Simulation summary

At the PET-MAD-S 1.6 (machine-learned potential) level, orthorhombic Ga₅ZnZr₂ (space group Cmmm, No. 65) (remark: without LO-TO splitting) shows a highest Γ-point phonon frequency of 258 1/cm.

At the PET-OMat-S+D3(BJ) (machine-learned potential) level, trigonal GaSrSb (space group P3m1, No. 156) shows a shear modulus (VRH average) of 17.61 GPa, a VRH-averaged elastic modulus E of 46.07 GPa, a single-crystal elastic constant C11 of 76.69 GPa, a single-crystal elastic constant C12 of 21.17 GPa, a single-crystal elastic constant C13 of 36.62 GPa and a single-crystal elastic constant C33 of 38.08 GPa.

According to r2SCAN+rVV10, Fr2AgAsCl6 (space group Fm-3m) (-1.2% biaxial strain in the (001) plane) has a volume per atom of 27.8 Å^3/atom.

According to DFT-PBEsol, tetragonal HfLi₄S₄ (space group I4̄2m, No. 121) has a single-crystal elastic constant C13 of 18.06 GPa, a single-crystal elastic constant C33 of 29.67 GPa, a single-crystal elastic constant C44 of 10.80 GPa, a Poisson's ratio ν_H in the Hill approximation of 0.284, a v_L (polycrystal) of 3.941 km s⁻¹ and an aggregate shear-wave velocity V_S of 2.163 km s⁻¹.